With optPBE-vdW, we obtain for Ge12PbSn3 (No. 156) (+1% uniaxial strain along [11-20]) (remark: doubtful: the cell's symmetry or starting geometry may have kept it from a lower structure) a strain energy Es of 0.239 meV per atom and a uniaxial stress (+ tensile, − compressive) of 0.540 GPa. Calculations on C6H9BrN2Se2 (No. 15) with rVV10 yield a V/N of 12.0 Å3/atom. Calculations on GdHO (No. 166) with HSE06 yield a hole eff. mass (directional harmonic avg.) of 0.822 m_0 and a largest atomic spin magnetic moment of 6.845 μ_B. Calculations on Ge2MoV2 (No. 127) (-1% biaxial strain in the (110) plane) with r2SCAN yield a calculated electronic band gap of 0.00 eV. With MACE-MPA-0 (machine-learned potential), we obtain for PbSi3Sn4 (No. 38) an arithmetic mean of the Voigt and Reuss shear moduli of 9.73 GPa, a VRH-averaged elastic modulus E of 27.12 GPa, a ν (Hill average) of 0.394, a longitudinal wave speed cL in a polycrystal of 3.231 km s⁻¹, an aggregate shear-wave velocity VS of 1.351 km s⁻¹ and a Debye characteristic temperature from elastic data of 146.7 K. Experimentally, unstrained Ag3AsO4 (phase not stated) has a density of 6.657 g/cm³ (298 K, cubic). Calculations on Ag3AsO4 (R3c) (-1% uniaxial strain along [11-20]) with r2SCAN yield a unit-cell edge length c of 10.69 Å, a ρ_calc of 6.631 g/cc, an avg. NN distance rNN of 1.919 Å, a d_min(As–first shell) of 1.697 Å, a distance from As to its farthest first-shell neighbor of 1.716 Å and a mean transverse normal strain of 0.422 %. With PBEsol, we obtain for A15 V3Pd (Pm-3n) a ν (Hill average) of 0.327, a longitudinal wave speed cL in a polycrystal of 6.398 km s⁻¹, an aggregate shear-wave velocity VS of 3.246 km s⁻¹ and a Debye characteristic temperature from elastic data of 456.0 K. Calculations on B6CrTa4V (No. 10) with PBEsol yield a V/N of 11.0 Å3/atom.